formula; symmetry; system; functional; remark; calculated band gap [eV]
FeNi; No. 141; (001) slab, 12.4 Å film; HSE12s; -; 0.00
Al8In; No. 139; (100) slab, 13.2 Å film; GGA-PBEsol; -; 0.00
wolframite-type scandium tantalate; -; -; HSE; -; 5.77
HfNb2Sn2Zr; No. 107; (100) slab, 6.0 Å film; SOGGA; -; 0.00
Ca2InO8Sc3; No. 8; -; GW (G0W0@r2SCAN); -; 5.28
BeRuSi; No. 42; -; HSE; -; 0.48
Sr2NF; Fd-3m; (001) surface, 7.9 Å film; GGA-PBEsol; -; 0.92
F6Li2Te; No. 162; (11-20) slab, 10.1 Å film; HSEsol; -; 6.00
BaLuNiO5Yb; No. 44; -; HSE; 4f levels left out; 3.36
FeIr4Ru4; No. 139; (101) slab, 3.4 Å film; HSE; -; 0.00
C2Sb2Ti3V; No. 156; (11-20) slab, 4.8 Å film; HSE; -; 0.00
CrBr2; P42/mnm; -; r2SCAN+SOC; -; 0.87
manganese disilicide; -; (001) film, about 15 Å thick, with Sn for the outermost Si; DFT-LDA; -; 0.00
AgCd2Cu3I8; No. 5; -; HSE; -; 2.68
ScAgAs2; -; (101) film, about 11 Å thick (on the ordered crystal's own axes), with Cd for the outermost Ag; HISS; -; 0.00
GeRh2Ti; No. 139; -; HSE; -; 0.00